Simulation summary

crystal, space group, system, functional, remark, result
Ta2Se5, Pmmn, -1% (001) biaxial strain, PET-MAD-S 1.6+D3(BJ) (machine-learned potential), -, volume per atom 31.8 Å3/atom
In5Al3P4Sb4, R3m, -0.8% (0001) biaxial strain, DFT (PBEsol), -, volume per atom 27.5 Å3/atom
BaCF, C2/m, -, DFT (PBEsol), -, volume per atom 21.0 Å3/atom
CsErO2, R-3m, -, DFT (PBEsol), doubtful, m_h* (harmonic average over directions) 3.010 mₑ
MoFe3, P6_3/mmc, -, DFT (PBEsol), -, ΔH_f -0.01 eV/atom
Rb2UBr6, Fm-3m, -, rVV10+U, -, maximum local spin moment 2.007 μ_B
CdSbSe2I, C2/m, -, SevenNet-0 (machine-learned potential), -, isotropic shear modulus μ (Hill approximation) 6.78 GPa; isotropic Young's modulus in the Voigt–Reuss–Hill (VRH) scheme 17.40 GPa; Poisson's ratio (Voigt–Reuss–Hill average) 0.283; polycrystalline longitudinal sound velocity 2.025 km s⁻¹; v_t (polycrystal) 1.114 km s⁻¹; Debye temperature derived from elastic moduli 117.0 K
Ni5Co2Pt4, Cm, lattice parameters set to Ni5Co2Cu4 values, r2SCAN meta-GGA, -, magnetic moment per atom 0.81 μB/atom
NaS, Cmce, -, DFT (PBEsol), -, effective mass of electrons 0.57 mₑ
AuSnSb, F-43m, -, DFT-LDA, -, volume per atom 24.7 Å3/atom
Sn2SiGe2, R3m, -1.2% biaxial strain in the (0001) plane, SevenNet-0 (machine-learned potential), -, strain energy 1.337 meV atom⁻¹; half-trace of the in-plane stress tensor (compression negative) -0.613 GPa
Hf3PtS2Se6, P2/m, -0.5% axial strain in the [010] direction, PET-OMat-S+D3(BJ) (machine-learned potential), -, volume per atom 22.7 Å3/atom